DFT results

r2SCAN+rVV10 run on isolated Cu adatom on Au(111) under 1.5% biaxial tensile strain finished: nearest-neighbor Au distance at the lowest-energy site = 2.48 Å, adatom height at the lowest-energy site, relative to the outermost atom of the clean surface = 1.70 Å, q_Bader at the most stable adsorption site = 0.30 e, abs(μ_spin) on the adatom (Hirshfeld, lowest site) = 0.00 Bohr magnetons, relative energy of the hcp site with respect to the fcc site = 0.036 eV